Simulation summary

monoclinic PaIBr (C2/m)
functional: r2SCAN+rVV10
centroid of the occupied Br 4p PDOS (E_VBM = 0): -4.75 eV

orthorhombic RbPbBr3 (rubidium tribromoplumbate) (Pnma)
functional: r2SCAN+rVV10
centroid of the occupied Br 4p PDOS (E_VBM = 0): -1.61 eV

trigonal AgAsSe2 (P3m1)
functional: r2SCAN+rVV10
centroid of the occupied Se 4p PDOS (E_VBM = 0): -3.48 eV

monoclinic KGaCl3 (P21/c)
functional: r2SCAN+rVV10
centroid of the occupied Cl 3p PDOS (E_VBM = 0): -2.25 eV

Rb2TeBr2Cl4 (I4/m)
functional: r2SCAN+rVV10
centroid of the occupied Br 4p PDOS (E_VBM = 0): -1.82 eV
Cl 3p orbital occupancy per atom: 5.5
centroid of the occupied Cl 3p PDOS (E_VBM = 0): -2.28 eV

Cs2CeAsS3Cl2 (Pnma)
functional: r2SCAN+rVV10
centroid of the occupied As 4s PDOS (E_VBM = 0): -11.31 eV
As 4p orbital occupancy per atom: 2.8
S 3p orbital occupancy per atom: 4.6
centroid of the occupied S 3p PDOS (E_VBM = 0): -3.08 eV
Cl 3p orbital occupancy per atom: 5.6
centroid of the occupied Cl 3p PDOS (E_VBM = 0): -3.49 eV

trigonal KTlCdCl6 (P312)
functional: r2SCAN+rVV10
centroid of the occupied Cd 4d PDOS (E_VBM = 0): -6.16 eV
Cl 3p orbital occupancy per atom: 5.5
centroid of the occupied Cl 3p PDOS (E_VBM = 0): -1.02 eV

Ag2Ge3Br8 (C2/m)
functional: r2SCAN+rVV10
centroid of the occupied Br 4p PDOS (E_VBM = 0): -2.86 eV

orthorhombic Cs2Cu2HfTe4 (C222)
functional: r2SCAN+rVV10
centroid of the occupied Te 5s PDOS (E_VBM = 0): -10.83 eV
Te 5p orbital occupancy per atom: 4.7
centroid of the occupied Te 5p PDOS (E_VBM = 0): -2.28 eV

monoclinic PbPdBr5 (C2/c)
functional: r2SCAN+rVV10
centroid of the occupied Br 4p PDOS (E_VBM = 0): -2.51 eV

rhombohedral GaCrTi3Se8 (R3m)
functional: r²SCAN
centroid of the occupied Ti 3d PDOS (E_VBM = 0): -2.41 eV
Se 4p orbital occupancy per atom: 4.5
centroid of the occupied Se 4p PDOS (E_VBM = 0): -3.13 eV

monoclinic Rb2Sn3Cl8 (C2/m)
functional: r2SCAN+rVV10
centroid of the occupied Cl 3p PDOS (E_VBM = 0): -2.49 eV

triclinic Rb2SiTe3 (P-1)
functional: r2SCAN+rVV10
centroid of the occupied Te 5p PDOS (E_VBM = 0): -1.42 eV

triclinic Gd10C4Cl17 (P-1)
functional: r2SCAN+rVV10
centroid of the occupied Cl 3p PDOS (E_VBM = 0): -4.84 eV

monoclinic BiMgS2Br (C2/m)
functional: r²SCAN
centroid of the occupied Br 4p PDOS (E_VBM = 0): -1.88 eV

orthorhombic Bi2Te3 (dibismuth tritelluride) (Pnma)
functional: r2SCAN+rVV10
centroid of the occupied Te 5p PDOS (E_VBM = 0): -2.19 eV

monoclinic KPuGeSe4 (P21)
functional: r2SCAN+rVV10
centroid of the occupied Ge 4s PDOS (E_VBM = 0): -9.94 eV
Ge 4p orbital occupancy per atom: 2.3
Se 4p orbital occupancy per atom: 4.5
centroid of the occupied Se 4p PDOS (E_VBM = 0): -2.50 eV

Na2Pa2Te5 (Cmce)
functional: r2SCAN+rVV10
centroid of the occupied Te 5p PDOS (E_VBM = 0): -2.80 eV

K2HgZrI6 (R3)
functional: r2SCAN+rVV10
centroid of the occupied I 5p PDOS (E_VBM = 0): -2.25 eV

Ag4HgSi2S7 (Cc)
functional: r²SCAN
centroid of the occupied S 3p PDOS (E_VBM = 0): -3.26 eV

monoclinic AcSCl (P21/c)
functional: r2SCAN+rVV10
centroid of the occupied Cl 3p PDOS (E_VBM = 0): -2.89 eV

trigonal CePdI6 (P-31m)
functional: r2SCAN+rVV10
centroid of the occupied I 5p PDOS (E_VBM = 0): -2.04 eV

orthorhombic Ba2MgSnTe5 (Cmc21)
functional: r2SCAN+rVV10
centroid of the occupied Te 5s PDOS (E_VBM = 0): -10.32 eV
Te 5p orbital occupancy per atom: 4.9
centroid of the occupied Te 5p PDOS (E_VBM = 0): -1.74 eV

tetragonal BaNd2MnS5 (I4/mcm)
functional: r²SCAN
centroid of the occupied S 3p PDOS (E_VBM = 0): -2.43 eV